DFT results

Crystal; Space group; System; Functional; Result
Co2RhNb; P4/mmm; -; SG4; "resistivity times mean free path, ρλ (in the basal plane) 9.446 10⁻¹⁶ Ω m²; resistivity times mean free path, ρλ (along c) 8.708 10⁻¹⁶ Ω m²"
Cu3Ni2Sr; P6/mmm; lattice parameters set to SrNi2Zn3 values; DFT-r2SCAN; "resistivity times mean free path, ρλ (in the basal plane) 15.12 10⁻¹⁶ Ω m²; resistivity times mean free path, ρλ (along c) 13.82 10⁻¹⁶ Ω m²"
SrZn2; P6/mmm; -; DFT-PBEsol; "resistivity times mean free path, ρλ (in the basal plane) 9.681 10⁻¹⁶ Ω m²; resistivity times mean free path, ρλ (along c) 11.75 10⁻¹⁶ Ω m²"
ScSnO2; R-3m; -; DFT-PBEsol; "resistivity times mean free path, ρλ (in the basal plane) 12.81 10⁻¹⁶ Ω m²; resistivity times mean free path, ρλ (along c) 403.7 10⁻¹⁶ Ω m²; Poisson's ratio (Hill average) 0.311; longitudinal speed of sound in a polycrystal 6.000 km/s; transverse speed of sound in a polycrystal 3.143 km/s; elastic Debye temperature 427.3 K"
silicon monophosphide (SiP); I4mm; lattice parameters set to GeP values; DFT-r2SCAN; "resistivity times mean free path, ρλ (in the basal plane) 8.187 10⁻¹⁶ Ω m²; resistivity times mean free path, ρλ (along c) 66.90 10⁻¹⁶ Ω m²"
AuNiZr2; P4mm; -; DFT-r2SCAN; "resistivity times mean free path, ρλ (in the basal plane) 12.68 10⁻¹⁶ Ω m²; resistivity times mean free path, ρλ (along c) 15.34 10⁻¹⁶ Ω m²"
YB; R-3m; -; DFT-r2SCAN; "resistivity times mean free path, ρλ (in the basal plane) 9.203 10⁻¹⁶ Ω m²; resistivity times mean free path, ρλ (along c) 18.95 10⁻¹⁶ Ω m²"
Co2ZrP2; P-3m1; -; DFT-PBEsol; "resistivity times mean free path, ρλ (in the basal plane) 10.92 10⁻¹⁶ Ω m²; resistivity times mean free path, ρλ (along c) 8.834 10⁻¹⁶ Ω m²; Poisson's ratio (Hill average) 0.302; longitudinal speed of sound in a polycrystal 6.852 km/s; transverse speed of sound in a polycrystal 3.648 km/s; elastic Debye temperature 507.4 K"
NiLa2Si; R3m; lattice parameters set to La2NiGa values; DFT-PBEsol; "resistivity times mean free path, ρλ (in the basal plane) 32.33 10⁻¹⁶ Ω m²; resistivity times mean free path, ρλ (along c) 39.33 10⁻¹⁶ Ω m²"
MgScAuPt; P4mm; -; TM; "resistivity times mean free path, ρλ (in the basal plane) 10.44 10⁻¹⁶ Ω m²; resistivity times mean free path, ρλ (along c) 8.265 10⁻¹⁶ Ω m²"
Ga2CuAg; I4/mmm; -; DFT-r2SCAN; "resistivity times mean free path, ρλ (in the basal plane) 6.843 10⁻¹⁶ Ω m²; resistivity times mean free path, ρλ (along c) 8.526 10⁻¹⁶ Ω m²"
Y2Au3Si; R-3m; -; DFT-PBEsol; "resistivity times mean free path, ρλ (in the basal plane) 16.80 10⁻¹⁶ Ω m²; resistivity times mean free path, ρλ (along c) 10.66 10⁻¹⁶ Ω m²; Poisson's ratio (Hill average) 0.338; longitudinal speed of sound in a polycrystal 3.965 km/s; transverse speed of sound in a polycrystal 1.963 km/s; elastic Debye temperature 244.2 K"